We ran rVV10 on a neutral Bi-on-In antisite (site 3 of 3) in BiIn3Sb2Te9 (space group P1) (30-atom cell, from the pure elements) and found that its energy of formation is 0.1 eV. We ran HSE on a neutral Se vacancy defect (VSe) (site 3 of 6) in GaIn2Ag3Se6 (space group C2, no. 5) (24-atom supercell, elemental reference states) and found that its energy of formation is 2.5 eV. When a neutral O vacancy defect (VO) (site 3 of 4) in FeLiSiO4 (space group Pc, no. 7) (28-atom supercell, elemental reference states) is calculated with GGA-PBEsol, the energy of formation is 5.2 eV. We ran HSE on a neutral K vacancy defect (VK) (site 1 of 2) in InNaK2I4 (space group P2/m, no. 10) (32-atom supercell, elemental reference states) and found that its energy of formation is 3.1 eV. When neutral Y on the Ag site (YAg) in AgYS2 (space group P3m1, no. 156) (36-atom supercell, elemental reference states) is calculated with GGA-PBEsol, the energy of formation is -1.2 eV. When a neutral Cd vacancy in Mg3Cd2ZnTe6 (space group P-4m2) (48-atom cell, from the pure elements) is calculated with SCAN+rVV10 (remark: doubtful: it includes the strain energy of another functional's geometry), the energy of formation is 3.0 eV. When a neutral B vacancy defect (Va_B) in VNbB (space group I4/mmm, no. 139) (30-atom supercell, elemental reference states) is calculated with r²SCAN, the energy of formation is 3.5 eV. We ran HSE06+D3(BJ) on a neutral Cl-on-Se antisite in C3Se2Cl4 (space group P21/m) (36-atom cell, from the pure elements) (remark: doubtful: it includes the strain energy of another functional's geometry) and found that its energy of formation is 0.8 eV. When a neutral Bi vacancy defect (VBi) (6-fold site) in Bi2Rh3S2 (space group R-3m, no. 166) (28-atom supercell, elemental reference states) is calculated with rev-vdW-DF2 (remark: doubtful: it includes the strain energy of another functional's geometry), the energy of formation is 2.0 eV. When a neutral Si-on-Bi antisite in a sheet of SiBiTe3 (30-atom cell, from the pure elements) is calculated with MACE-MPA-0+D3(BJ) (machine-learned potential), the energy of formation is 0.9 eV. We ran LDA on a neutral P vacancy defect (VP) (site 3 of 5) in Al2In6P5As3 (space group P1, no. 1) (32-atom supercell, elemental reference states) (remark: doubtful: it includes the strain energy of another functional's geometry) and found that its energy of formation is 2.6 eV. We ran SevenNet-0 (machine-learned potential) on a neutral Ba vacancy defect (VBa) in Ti5Ba2O9 (space group P4/mmm, no. 123) (32-atom supercell, elemental reference states) and found that its energy of formation is 3.9 eV. When neutral Al on the Ti site (AlTi) in AlPtTi (space group P6_3/mmc, no. 194) (36-atom supercell, elemental reference states) is calculated with WC (remark: doubtful: it includes the strain energy of another functional's geometry), the energy of formation is 0.5 eV. We ran LDA on neutral Cd on the Mg site (CdMg) in Bi2CdMgCs2 (space group P-4m2, no. 115) (24-atom supercell, elemental reference states) (remark: doubtful: it includes the strain energy of another functional's geometry) and found that its energy of formation is 0.8 eV. We ran r2SCAN+rVV10 on a neutral O interstitial (O_i) in Sr3GeO (space group Imma, no. 74) (30-atom supercell, elemental reference states) and found that its energy of formation is -4.1 eV. When the neutral H interstitial (H_i) in Pt4LaGe12 (space group Im-3, no. 204) (34-atom supercell, elemental reference states) is calculated with r2SCAN+SOC (remark: doubtful: it includes the strain energy of another functional's geometry), the energy of formation is 0.3 eV. When a neutral C vacancy defect (Va_C) (site 2 of 2) in Al2V5C3 (space group R-3m, no. 166) (40-atom supercell, elemental reference states) is calculated with PET-OMAD-S (machine-learned potential), the energy of formation is 1.5 eV. When a neutral La vacancy defect (VLa) (site 1 of 2) in AuCoRh2La6 (space group R3, no. 146) (30-atom supercell, elemental reference states) is calculated with GGA-PBEsol, the energy of formation is 1.6 eV. We ran BLYP on a neutral Pd vacancy (next to 2 Al and 10 Pd) in Pd7Al (space group Fm-3m) (32-atom cell, Al-rich) (remark: doubtful: it includes the strain energy of another functional's geometry) and found that its energy of formation is -0.1 eV. We ran r²SCAN on the neutral Ar interstitial (Ar_i) in FeOsBaO6 (space group P312, no. 149) (27-atom supercell, elemental reference states) (remark: doubtful: the reference from which the result counts may be unsound) and found that its energy of formation is 1.8 eV. When a neutral Se vacancy defect (VSe) (site 4 of 6) in Ga2In2SSe3 (space group P1, no. 1) (32-atom supercell, elemental reference states) is calculated with LAK (remark: doubtful: it includes the strain energy of another functional's geometry), the energy of formation is 2.3 eV. When neutral Si on the Sn site (SiSn) in ordered Si0.5Ge0.375Sn0.125 (space group Amm2, no. 38) (32-atom supercell, elemental reference states) is calculated with HSE (remark: doubtful: it includes the strain energy of another functional's geometry), the energy of formation is -0.6 eV. When a neutral S vacancy (site 3 of 4) in Y2MnS4 (space group Cmc21) (28-atom cell, from the pure elements) is calculated with MACE-MPA-0 (machine-learned potential) (remark: not the ground state), the energy of formation is 3.6 eV. We ran PET-OMAD-S (machine-learned potential) on a neutral Si vacancy defect (VSi) (site 1 of 3) in PdIr3La2Si4 (space group P-4m2, no. 115) (30-atom supercell, elemental reference states) and found that its energy of formation is 2.1 eV. When a neutral N vacancy defect (VN) (site 4 of 7) in Nb2Zr4HfN7 (space group Cm, no. 8) (42-atom supercell, elemental reference states) is calculated with mBEEF (remark: doubtful: it includes the strain energy of another functional's geometry), the energy of formation is 2.2 eV. We ran PET-OMat-S (machine-learned potential) on a neutral Mg vacancy defect (VMg) (site 2 of 3) in Ta3Mg5N8 (space group R-3m, no. 166) (32-atom supercell, elemental reference states) and found that its energy of formation is 2.9 eV. When a neutral Cu vacancy (next to 2 Au and 10 Cu) in AuCu5 (space group P-62m) (36-atom cell, Cu-rich) is calculated with N12 (remark: doubtful: it includes the strain energy of another functional's geometry), the energy of formation is 1.1 eV. We ran PET-OMAD-S (machine-learned potential) on a neutral H interstitial in Zr2PdZn2 (space group P4/mbm) (30-atom cell, from the pure elements) and found that its energy of formation is -0.8 eV. When a neutral Fe vacancy defect (VFe) (next to 1 Co and 11 Ni) in Ni11CoFe4 (space group C2/m, no. 12) (48-atom supercell, elemental reference states) is calculated with PET-OMat-S (machine-learned potential), the energy of formation is 1.8 eV. When neutral Mg on the Al site (MgAl) (4-fold site) in Al3MgSr (space group I-4m2, no. 119) (45-atom supercell, elemental reference states) is calculated with MACE-MPA-0 (machine-learned potential), the energy of formation is 0.3 eV. When a neutral O interstitial in YbAgO2 (space group R-3m) (28-atom cell, from the pure elements) is calculated with GGA-PBEsol, the energy of formation is 0.4 eV. We ran r2SCAN+SOC on a neutral Zr vacancy in Hf4ZrC2N3 (space group I4mm) (50-atom cell, from the pure elements) (remark: doubtful: it includes the strain energy of another functional's geometry) and found that its energy of formation is 6.2 eV.